DFT results

We ran r²SCAN on Fe on Ga's site next to interstitial H in wurtzite GaN in P63mc (charge +1, C3v symmetry, local vibrational mode: the highest of 3, mainly a stretch of N-H) and found that its kinetic energy distribution (KED) fraction for the H atom in the defect is 0.94, its fractional contribution to the kinetic energy of the mode from one nitrogen atom located 1.02 Å from the defect hydrogen is 0.06 and its tilt of the defect H atom's oscillation direction away from the c-axis is 0 degrees. We ran r²SCAN on N at an interstitial site (N_i) in InGaZnO4 (IGZO) in P2/m (Ga and Zn ordered in rows, charge 0, C1 but nearly Cs symmetry, local vibrational mode: the 2nd highest of 2, an asymmetric Ga-N-In stretch) and found that its kinetic energy distribution (KED) fraction for the N atom in the defect is 0.85 and its fraction of the mode's kinetic energy on a Ga atom 1.91 Å from the defect's N atom is 0.06.